When a C atom (in C4H8O; bonded to 2 H and 2 C; one of 2 alike) of reacted butanal (inserted into a surface Si-N bond) on amorphous Si3N4 with 4.3 NH2 and 4.3 NH per nm² (coverage 0.86 per nm²) is calculated with HSE06 ΔSCF on r2SCAN+rVV10 geometries (remark: not checked against measurements; one small patch, and a learned potential made the glass; the surface is metastable, as it has a lower form; other products may be lower), the core-level C 1s binding-energy shift (relative to C bonded to 2 H and 2 C in gaseous butanal, 1.50 and 1.52 Å from its heavy neighbours) is -2.07 eV.
We ran r²SCAN on an O atom (bonded to 2 In, 1 Ga and 1 Zn; 2.63 Å from the defect) at an O vacancy (charge 0; the missing O was bonded to 2 In and 2 Ga; nearest metals In at 1.6 Å, Ga at 2.0 Å, Ga at 2.4 Å, In at 2.6 Å and Zn at 2.9 Å) in amorphous form of InGaZnO4 (remark: such values missed their lab check; a learned potential made the glass; the sign means little, as η is near 1) and found that its ¹⁷O quadrupolar coupling constant C_Q is -3.56 MHz and its asymmetry ηQ of the quadrupole coupling tensor is 0.95.
We ran DD-PBE0 on HSE06 geometries on the carbon interstitial (C_i) in m-hafnia (charge +1, spin 1/2, about C1 symmetry, nucleus: Hf with 7 O at 2.04 to 2.32 Å, 3.35 Å from the atom with the most spin) (remark: the isotropic part lacks core polarization) and found that its ¹⁷⁷Hf isotropic hyperfine parameter a_iso is 15.3 MHz and its ¹⁷⁷Hf anisotropic hyperfine parameter b (A∥ = a + 2b) is 1.19 MHz.
We ran rev-vdW-DF2 on the band of the C-C stretch of CH3 bonded to C (mixed with the wag of CH2 bonded to C and Si; one mode per cell) at the reacting site after the step Si-H* + Si(nPr)Cl3 → Si-Si(nPr)Cl2* + HCl on H-terminated Si(100)-(2×1) (one H per dimer atom) (1.2 nm² per periodic cell) (remark: not checked against measurements; the product may have lower forms) and found that its infrared band strength per cell for out-of-plane polarisation is 0.1 km/mol.
When the reaction O-H* + MoCl5 → O-MoCl4* + HCl on α-cristobalite SiO2(101) with 4.9 single silanols per nm² (1.63 nm² cell) is calculated with HSE06-D3(BJ)//r2SCAN+rVV10 (remark: r2SCAN+rVV10 missed its lab check on barriers; a higher saddle may lie on the way; includes a surface proton's move), the ETS − EIS, with the adsorbed state as initial state (IS) is 0.08 eV.
When a C atom (bonded to 3 H and O) of intact adsorbed SiMe3(OMe) on amorphous Al2O3 bearing 7.2 OH groups per square nanometer (θ = 0.90 nm⁻²) is calculated with r2SCAN ΔSCF on r2SCAN+rVV10 geometries (remark: not checked against measurements; one small patch, and a learned potential made the glass; the surface is metastable, as it has a lower form), the core-level C 1s binding-energy shift (relative to C bonded to 3 H and O in gaseous SiMe3(OMe)) is 0.03 eV, the initial-state part of the C 1s shift (relative to C bonded to 3 H and O in gaseous SiMe3(OMe)) is 1.07 eV and the final-state (screening) part of the C 1s shift (relative to C bonded to 3 H and O in gaseous SiMe3(OMe)) is -1.04 eV.
When an In atom (bonded to 6 O at 2.13 to 2.24 Å) in amorphous In-Ga-Zn oxide (In:Ga:Zn = 1:3:2) (defect-free, quenched sample 4) is calculated with r²SCAN (remark: such values missed their lab check, which had only other elements; a learned potential made the glass; the sign means little, as η is near 1), the ¹¹⁵In NMR quadrupolar coupling parameter C_Q is 144 MHz and the asymmetry ηQ of the quadrupole coupling tensor is 0.90.
When the elementary step CCHC(C)O* + O* → CCC(C)O* + OH* on Mo(321) is calculated with harmonic transition-state theory on optB88-vdW//rev-vdW-DF2 (remark: the same calculation in rev-vdW-DF2 missed its lab check on barriers), the log10 of the forward rate coefficient in s⁻¹ per surface site at 200 °C, for unit coverages of the reactants is -5.7, the log10 of the forward rate coefficient in s⁻¹ per surface site at 300 °C, for unit coverages of the reactants is -2.3, the log10 of the forward rate coefficient in s⁻¹ per surface site at 400 °C, for unit coverages of the reactants is 0.0 and the log10 of the reverse rate constant in s⁻¹ at 300 °C, per site at unit coverages is 4.3.